Simulation summary

| compound | system | method | remark | reactant adsorption energy (negative if bound) [eV] | energy of the separated products relative to the separated reactants [eV] | reaction energy from isolated reactants to adsorbed products (before desorption) [eV] | energy cost of releasing the product molecule from the surface into the gas phase [eV] |
|---|---|---|---|---|---|---|---|
| amorphous SiO2 surface with 4.1 OH groups per square nanometer | reaction O-H* + SiH3(NsBu2) → O-SiH3* + HNsBu2 (first ligand exchange; NsBu2 = di-sec-butylamido), periodic cell with a 1.45 nm² cross section | HSE06-D3(BJ)//r²SCAN+rVV10 with a ωB97M-V cluster correction | not checked against measurements; one patch of a glass that a learned potential made | -1.12 | -0.72 | -1.51 | 0.79 |